amorphous HfO2 with 6.7×10¹⁴ OH/cm², reaction O-H* + InCp → O-In* + CpH (InCp = (cyclopentadienyl)indium) at a full inhibitor layer of (dimethylamino)trimethylsilane (bound by SiMe3(NMe2) + H* → SiC3H9* + C2H7N; 2.5 per nm²), less one molecule per cell,, 1.19 nm² periodic slab, gas held at 10 Pa / transition-state theory on r2SCAN+rVV10 (remark: not checked against measurements; one patch of a glass that a learned potential made; with estimated vibrations) / log10 of the net rate per site in s⁻¹, ignoring competing reactions (150 °C) 0.8 / log10 of the net rate per site in s⁻¹, ignoring competing reactions (250 °C) 0.7 / log10 of the net rate per site in s⁻¹, ignoring competing reactions (350 °C) 0.7